Calculated properties

DD-r2SCAN run on indium monophosphide, indium interstitial, lowest formation energy configuration for each q finished: ΔV_rel (q = +3, E_F = E_V) = 33.3 Å³, relaxation volume in charge state +3 with the Fermi level at the conduction band minimum = 75.4 Å³, strain derivative of the defect formation energy, dE_f/dε, for biaxial tension in the (001) plane, q = +3, E_F at the VBM = -134 meV/%, strain sensitivity of the charged-state formation energy at the VBM, q = +3, uniaxial tensile stress along [110], signed per unit tensile strain = -67 meV/%
r2SCAN+rVV10 run on HBr on F-terminated TiN(111), with a full F layer occupying the next N layer's sites, intact molecule, surface coverage 1.08 nm^-2 (remark: an idealized termination) finished: E_def,surf = 0.00 eV, deformation energy of the adsorbate = 0.00 eV, interaction term of the adsorption energy, with adsorbate and surface in their deformed geometries = -0.16 eV, nonlocal dispersion contribution to the adsorption energy = -0.11 eV, ΔZPE of adsorption = 0.02 eV, top harmonic vibrational wavenumber of the adsorbate = 2608 cm-1
r²SCAN run on amorphous In-Ga-Zn oxide (In:Ga:Zn = 1:3:6), Zn atom (bonded to 4 O; 1.85 Å from the defect) at an O vacancy (charge 0; the missing O was bonded to 1 Ga and 3 Zn; nearest metals Ga at 1.4 Å, Zn at 1.7 Å, Zn at 1.8 Å, Zn at 2.5 Å and Zn at 3.5 Å) (remark: such values missed their lab check; a learned potential made the glass) finished: electric quadrupole interaction constant C_Q(⁶⁷Zn) = 23.2 MHz, EFG tensor asymmetry = 0.22
GGA-PBEsol run on Ir [Fm-3m], randomly placed Ta atoms on Ir sites, 12.0 per 100 lattice sites finished: RMS atomic displacement from lattice sites = 0.05 angstrom, greatest principal strain in any simulation cell with respect to the perfect crystal of equal volume, uncertain by ≤2 points = 0.1 %